We ran HSE06 on a (110) surface slab of Mg3RhCu2 (~9 Å thick, outermost Mg replaced by Zn) (remark: doubtful) and found that its density of states within about 0.2 eV of the Fermi energy is 0.364 states/eV per atom.

We ran r²SCAN on Y on the Ti site in B2 TiRu (Pm-3m, no. 221) (on 1 of 16 sublattice sites) and found that its cell parameter a is 3.088 Å, its average nearest-neighbor distance at the 8-coordinate dopant site is 2.763 Å and its volume change per atom is 2.089 %.

When YAlSi2 (P-3m1, no. 164) is calculated with r²SCAN, the density of states within about 0.4 eV of the Fermi energy is 0.278 states/eV per atom.

We ran rev-vdW-DF2 on neutral antisite Ga on the Nb sublattice in Nb2Zn3Ga (R-3m, no. 166) (24-atom supercell, referenced to the pure elements) (remark: doubtful: it includes the strain energy of another functional's geometry) and found that its energy of formation is 1.76 eV.

We ran v2-sregTM on the (110) surface of Zr2PdGa (P4/mmm) (4.3 Å film) and found that its work function φ is 3.82 eV.

We ran r2SCAN+D3(BJ) on BrCl (Cmcm) and found that its m_h* (harmonic average over directions) is 1.591 mₑ, its G_Hill is 6.70 GPa, its isotropic Young's modulus in the Voigt–Reuss–Hill (VRH) scheme is 16.84 GPa and its isotropic Poisson ratio (VRH) is 0.257.

We ran HSE06 on a (010) slab of Sc2GaAlN4 (C2/m, no. 12) (film thickness 6.1 Å) and found that its calculated E_g (direct) is 2.507 eV.

We ran PBEsol on Mo2RuNi (I4/mmm, no. 139) and found that its density of states within about 0.2 eV of the Fermi energy is 0.539 states/eV per atom, its mean Fermi velocity ⟨v_F⟩ is 6.184 10⁵ m/s, its G_Hill is 133.2 GPa, its isotropic Young's modulus in the Voigt–Reuss–Hill (VRH) scheme is 345.8 GPa, its elastic stiffness c11 is 381.4 GPa and its elastic stiffness c12 is 261.6 GPa.

When a neutral Cs vacancy (site 2 of 2) in CsC (P31m, no. 157) (36 atoms/cell) is calculated with PBEsol, the net spin magnetic moment per cell is 0.998 Bohr magnetons and the maximum spin magnetic moment on a single atom is 0.053 Bohr magnetons.

When ZrAuCu2Ni2 (Imm2, no. 44) is calculated with EAM (force field), the transverse sound velocity v_t of the polycrystalline aggregate is 2.232 km/s and the θ_D from the mean sound velocity is 313.0 K.

We ran SCAN+rVV10 on a neutral Au-on-Zr antisite (13-fold site) in Zr6AuSn2 (P31m) (27-atom cell, from the pure elements) (remark: doubtful: it includes the strain energy of another functional's geometry) and found that its energy of formation is 1.40 eV.

We ran SOGGA on CsRbMn2Br6 (P-6m2, no. 187) (remark: not the ground state) and found that its bulk modulus B is 15 GPa.

When Ag2SeS3Ta2O14 (Pm, no. 6) is calculated with MACE-MPA-0+D3(BJ) (machine-learned potential), the atomic volume is 14.4 Å3/atom.

We ran MVS on the (0001) surface of PuCl3 (P63/m) (4.2 Å film) (remark: doubtful) and found that its density of states within about 0.2 eV of the Fermi energy is 0.615 states/eV per atom and its spin polarization near E_F is 100 %.

When Ag2CuPTe4 (I-4, no. 82) is calculated with LDA, the calculated E_gap (HOMO-LUMO) is 0.000 eV.

When Ca3Hf2TaN6 (C2/m, no. 12) is calculated with r²SCAN, the cell parameter a is 14.52 Å, the lattice constant b is 3.237 Å and the lattice parameter c is 6.706 Å.

We ran MACE-MPA-0 (machine-learned potential) on CaSn2Te3 (P-3m1, no. 164) and found that its heat of formation is -0.73 eV atom⁻¹.

We ran r²SCAN on a neutral O vacancy (site 1 of 3) in Sr2ZrTaO6 (P-1, no. 2) (30 atoms/cell) and found that its mean radial shift ⟨Δr⟩ of the defect's first neighbours (negative if inward) is -0.143 Å and its max. displacement of host atoms is 0.250 Å.

When Sn substituting for Te in Ga2Se2Te (I41md) (1 in 8) is calculated with PBEsol+D3 (remark: doubtful: it includes the strain energy of another functional's geometry), the energy of substitution is 1.34 eV.

We ran MACE-MPA-0 (machine-learned potential) on a (10-11) slab of Y2N (R-3m, no. 166) (film thickness 8.9 Å) and found that its E_surf is 1.05 J/m2.

We ran MACE-MPA-0 (machine-learned potential) on Pu2Pt (Pnma, no. 62) (remark: without LO-TO splitting) and found that its ω_max(Γ) is 103 cm-1.

We ran r²SCAN on a (100) slab of Ba2O (P4/nmm, no. 129) (film thickness 10.1 Å) and found that its E_surf is 0.28 J/m2.

We ran HSE06+D3(BJ) on vanadium on the Mo site (next to 6 S) in Mo3ReS6Se2 (Imm2, no. 44) (on 1 of 6 sublattice sites) (remark: doubtful: it includes the strain energy of another functional's geometry) and found that its energy of substitution is -1.60 eV.

When PbTe2 (Pa-3) is calculated with LDA (remark: doubtful: it includes the strain energy of another functional's geometry), the heat of formation is -0.12 eV atom⁻¹.

We ran AM05 on Pb on the Ga site in Sr6RhGa2 (P31m, no. 157) (on 1 of 6 sublattice sites) (remark: doubtful: it includes the strain energy of another functional's geometry) and found that its energy of substitution is -0.71 eV.

We ran LDA on Sn on the Ta site in orthorhombic LaTaO4 (on 1 of 4 sublattice sites) and found that its net spin magnetic moment per cell is 1 Bohr magnetons and its maximum spin magnetic moment on a single atom is 0.352 Bohr magnetons.

We ran PBEsol on a neutral Cu vacancy in Ag7Cu2 (C2/m) (36-atom cell, Cu-rich) and found that its energy of formation is 0.60 eV.

When a (11-20) slab of Ge4S2SeTe (R3m, no. 160) (film thickness 7.8 Å) is calculated with r²SCAN, the E_vac − E_VBM is 5.14 eV.

We ran PBEsol on Ag on the vanadium site in CsCl-type VRu (on 1 of 16 sublattice sites) and found that its density of states within about 0.4 eV of the Fermi energy is 1.286 states/eV per atom.

When a (110) slab of Ti4Nb4Rh (I4/mmm, no. 139) (film thickness 13.6 Å) is calculated with SG4, the density of states within about 0.2 eV of the Fermi energy is 1.381 states/eV per atom.

Experimentally, bulk InAs (zincblende, F-43m) has a band gap of 0.35 eV (300 K). When the (001) surface of InAs (P42/mnm) (4.3 Å film) is calculated with WC, the calculated E_g (direct) is 1.680 eV.

We ran HSE06 on Sc2Ti2Sn2N (I4/mmm, no. 139) (remark: doubtful: it includes the strain energy of another functional's geometry) and found that its heat of formation is -1.02 eV atom⁻¹.